At the LAK on r2SCAN geometries level, a Ga atom (bonded to 4 O; 3.66 Å from the defect) at an O vacancy (charge 0; the missing O was bonded to 2 Ga and 2 Zn; nearest metals Zn at 2.1 Å, Ga at 2.2 Å, Ga at 2.2 Å, Zn at 2.3 Å and Ga at 3.5 Å) in amorphous oxide of Ga and Zn in the atomic ratio 2:1 (remark: such values missed their lab check; a learned potential made the glass) shows a ⁷¹Ga quadrupolar coupling constant C_Q of -14.6 MHz.

According to r2SCAN, a Ga atom (bonded to 4 O at 1.84 to 1.89 Å) in amorphous oxide of Ga and Zn in the atomic ratio 5:1 (non-defective cell, melt-quench realization 6) (remark: such values missed their lab check; a learned potential made the glass) has a ⁷¹Ga quadrupolar coupling constant C_Q of 16.2 MHz and an asymmetry parameter of the nuclear quadrupole interaction of 0.47.

At the r2SCAN level, a Ga atom (bonded to 5 O; 3.94 Å from the defect) at an O vacancy holding two H (charge 0; as two H on metals; the missing O was bonded to 3 Ga; nearest metals Ga at 1.9 Å, Ga at 2.0 Å, Ga at 2.1 Å, Ga at 3.7 Å and Ga at 3.9 Å) in amorphous oxide of In and Ga in the atomic ratio 1:5 (remark: such values missed their lab check; a learned potential made the glass) shows a ⁷¹Ga quadrupolar coupling constant C_Q of -14.4 MHz and an asymmetry parameter of the nuclear quadrupole interaction of 0.81.

According to LAK on r2SCAN geometries, a Ga atom (bonded to 6 O; 3.86 Å from the defect) at an O vacancy (charge 0; the missing O was bonded to 2 In and 1 Ga; nearest metals In at 1.6 Å, Ga at 1.8 Å, In at 2.7 Å, Ga at 3.0 Å and Ga at 3.3 Å) in amorphous oxide of In and Ga in the atomic ratio 1:2 (remark: such values missed their lab check; a learned potential made the glass) has a ⁷¹Ga quadrupolar coupling constant C_Q of 15.1 MHz.